DFT results

compound  symmetry  system  theory  theoretical smallest direct gap [eV]
MgGe2I6  C2/m  ultrathin sheet, 2-layer slab  rSCAN  2.597